Simulation summary

compound; symmetry; case; theory; remark; result
orthorhombic Sr₂SnBi₂; #71; -; DFT (r2SCAN); -; DOS near EF (about ±0.2 eV) 0.389 states/eV per atom
TaTiW2; Fm-3m; -; vdW-DF2; -; "DOS near EF (about ±0.2 eV) 1.303 states/eV per atom; avg. Fermi velocity vF 4.933 10⁵ m/s; Voigt–Reuss–Hill shear modulus 53.90 GPa; modulus of elasticity (Hill average) 148.2 GPa; elastic modulus C11 265.4 GPa; elastic modulus C12 162.0 GPa"
orthorhombic RuTe₅; #65; -; hybrid DFT (HSE06); doubtful; DOS near EF (about ±0.2 eV) 0.369 states/eV per atom
CaLa2Ag6; P6/mmm; -1.6% uniaxial strain along [11-20]; hybrid DFT (HSE06); -; "DOS near EF (about ±0.2 eV) 0.606 states/eV per atom; energy relative to the unstrained structure 0.310 meV per atom; σ (uniaxial, tension positive) -0.426 GPa"
orthorhombic W₂Ru₅Ni; #38; +2% biaxial strain in the (001) plane, other dimensions held; hybrid DFT (HSE06); doubtful: the average over energy may be far from the value at the Fermi level itself, and can even change the other way; DOS near EF (about ±0.2 eV) 0.438 states/eV per atom
Hf; Im-3m; -; LDA+SOC; -; "DOS near EF (about ±0.2 eV) 1.678 states/eV per atom; avg. Fermi velocity vF 4.130 10⁵ m/s"
Sn6CuTeSe; P-6; -; r2SCAN+SOC; -; DOS near EF (about ±0.2 eV) 0.451 states/eV per atom
tetragonal CaV₂In₄; #139; on the lattice of CaTi2In4; DFT (LDA); -; "DOS near EF (about ±0.2 eV) 0.930 states/eV per atom; near-EF spin polarization -5.43 %; largest local magnetic moment (spin contribution) 0.340 μB"
Ir5CoNi2; I4/mmm; -; DFT-PBEsol; -; "DOS near EF (about ±0.2 eV) 1.616 states/eV per atom; near-EF spin polarization -3.87 %; largest local magnetic moment (spin contribution) 1.181 μB; magnetocrystalline anisotropy per atom (positive favours an easy axis over an easy plane) 0.031 meV per atom; MCA energy density (+ easy axis, − easy plane) 0.386 MJ/m³; orbital part of the moment on the most strongly magnetic element 0.104 μB"
tetragonal Sr₂Rh₂GeSi; #99; -; vdW-DF2; -; DOS near EF (about ±0.2 eV) 0.549 states/eV per atom
Ba3Cu2P4; C2/m; on the lattice of Ba3Ag2P4; hybrid DFT (HSE06); -; DOS near EF (about ±0.2 eV) 0.144 states/eV per atom
CoCu4In; F-43m; +1.6% biaxial strain in the (001) plane; mBEEF; doubtful: the cells may be in different spin or electronic states, so their differences needn't come from the stated change; "DOS near EF (about ±0.2 eV) 1.031 states/eV per atom; near-EF spin polarization -64.15 %; largest local magnetic moment (spin contribution) 1.837 μB"
tetragonal PbZnSe₂; #123; -; MS-B86bl; -; "DOS near EF (about ±0.2 eV) 0.207 states/eV per atom; avg. Fermi velocity vF 7.138 10⁵ m/s"
V4Pd3Pt; Fmm2; -; AM05; -; DOS near EF (about ±0.2 eV) 1.221 states/eV per atom
TiRu3; Imm2; -; TPSS; -; "DOS near EF (about ±0.2 eV) 0.973 states/eV per atom; avg. Fermi velocity vF 3.669 10⁵ m/s"
hexagonal tantalum digermanide; #180; -; HISS; -; "DOS near EF (about ±0.2 eV) 0.287 states/eV per atom; Voigt–Reuss–Hill shear modulus 131.1 GPa; modulus of elasticity (Hill average) 316.1 GPa; elastic modulus C11 327.5 GPa; elastic modulus C12 82.60 GPa; elastic modulus C13 85.73 GPa"